Q: What does DD-RSH-CAM give for AlI4Y [#12]?
A: The computed minimum direct band gap is 1.670 eV.

Task: estimate the PET-OMat-S (machine-learned potential) result for HgMgPb2Te4 [#10].
Answer: incompressibility 40 GPa